Computed values

A Hf atom (bonded to 6 O at 2.04 to 2.29 Å; 3.4 Å from the defect's centre; 5.1 Å into the amorphous HfO2 from the interface) at interstitial H (charge +1; 6.7 Å into the amorphous HfO2 from the interface) in a stack of amorphous HfO$_{2}$/monolayer WSe$_{2}$ stack was studied in PBEsol ΔSCF on HSE06+D3(BJ) geometries (remark: atoms' shifts narrowly missed their lab check; one small model of the interface; includes a wider rearrangement of the stack; the frozen core made Hf's shifts 21% too large in test molecules), where its ΔE$_{B}$(Hf 4f) relative to the same atom in the defect-free system equals 0.13 eV, its Hf 4f ΔBE, initial-state part (with defect minus without, same atom) equals 0.14 eV and its core-hole screening contribution to the Hf 4f shift with respect to the same atom in the absence of the defect equals -0.01 eV. Within r2SCAN ΔSCF on HSE06 geometries, a Hf atom (bonded to 6 O at 1.92 to 2.62 Å; 2.4 Å from the defect's centre; 1.3 Å into the orthorhombic Hf0.5Zr0.5O2 from the interface) at an O vacancy (charge -2; 3.0 Å into the orthorhombic Hf0.5Zr0.5O2 from the interface) in a stack of o-phase Hf$_{0.5}$Zr$_{0.5}$O$_{2}$(100) on an amorphous SiO$_{2}$ layer (remark: atoms' shifts narrowly missed their lab check; one small model of the interface; the alloy is an ordered stand-in; the frozen core made Hf's shifts 21% too large in test molecules) is found to have a ΔE$_{B}$(Hf 4f) relative to the same atom in the defect-free system of -1.44 eV. Within PBEsol ΔSCF on HSE06 geometries, a Hf atom (bonded to 6 O at 1.97 to 2.20 Å; 4.9 Å into the amorphous HfO2 from the SiO2/HfO2 interface nearest the channel's upper face) in a stack of HfO$_{2}$/SiO$_{2}$ bilayer on (001)-oriented Si$_{0.5}$Ge$_{0.5}$ epitaxially strained to the Si lattice (remark: atoms' shifts narrowly missed their lab check; one small model of the interface; the alloy is an ordered stand-in; a final state kept from drawing electrons into an empty level; the frozen core made Hf's shifts 21% too large in test molecules) is found to have a Hf 4f core-level shift with respect to the mean binding energy in the a-HfO$_{2}$ interior of 0.05 eV, an initial-state Hf 4f core-level shift with respect to the average line position inside the a-HfO$_{2}$ of 0.07 eV and a final-state (relaxation) component of the Hf 4f chemical shift referenced to the mean peak position inside the amorphous HfO$_{2}$ of -0.02 eV. Within HSE06 ΔSCF, a Hf atom (bonded to 1 H at 1.95 Å and 7 O at 2.02 to 2.35 Å; bonded to the added H; 1.0 Å into the orthorhombic HfO2 from the interface) at interstitial H (charge -1; 1.1 Å into the orthorhombic HfO2 from the interface) in a stack of orthorhombic HfO2(100) on amorphous SiO2 (remark: atoms' shifts narrowly missed their lab check; one small model of the interface; the frozen core made Hf's shifts 21% too large in test molecules) is found to have a ΔE$_{B}$(Hf 4f) relative to the same atom in the defect-free system of -0.71 eV.